Simulation summary

Q: What does DD-r2SCAN give for a palladium-on-gallium substitution (PdGa) in ZB AsGa (in its lowest form at each charge) (remark: the spin is unsure)?
A: The principal value of the isotropic elastic dipole tensor, P, for q = 0 (positive = expansive) is 0.2 eV.

Q: What does LAK on r2SCAN geometries give for an In atom (with a share of the trapped electrons; neighbours O at 2.17, 2.31 and 2.47 Å; nearest metal Ga at 2.87 Å; 1.45 Å from the defect) at an O vacancy with one H 2.0 Å away (charge -1; as H on metal; the missing O was bonded to 1 In and 2 Ga; the metals nearest to the vacant site are In at 1.5 Å, Ga at 2.0 Å, Ga at 2.6 Å, Zn at 3.3 Å and Ga at 3.4 Å) in amorphous indium gallium zinc oxide with an atomic ratio of In:Ga:Zn = 2:3:1 (remark: such values missed their lab check, which had only other elements; a learned potential made the glass; it may ionize in a larger cell; metals trap two of the electrons, and in HSE06 such forms are almost never as stable as charge +1; the sign means little, as η is near 1)?
A: The nuclear quadrupole interaction constant C_Q(¹¹⁵In) is -287 MHz and the asymmetry η_Q of the quadrupole coupling tensor is 0.95.

Q: What does LDA on r2SCAN+rVV10 geometries give for a shorted capacitor of wurtzite Al0.67Sc0.33N (0001) on Pt(111) and under W-ended WN(0001) (8 cation planes thick, ordered alloy with zigzag chains of the rarer cation, fcc Pt and NiAs-type WN strained to fit the film, abrupt single-domain model, at the top electrode) (remark: the same calculation in r2SCAN+rVV10 missed its lab check; includes any change in the interface's bonding)?
A: The change in electron Schottky barrier height on polarization reversal (P away from minus toward the electrode) is -0.63 eV.

Task: estimate the r2SCAN+rVV10 on rescaled r2SCAN geometries result for sulfur trapped by the nitrogen vacancy in NW (space group Pm-3m) (S next to 4 W and 8 N, including the vacancy's formation, S taken from S2 gas, removed N referred to the pure element) (remark: not checked against measurements).
Answer: dissolution energy neglecting zero-point vibrations 1.93 eV and energy of solution corrected for zero-point vibrations using r2SCAN frequencies 1.98 eV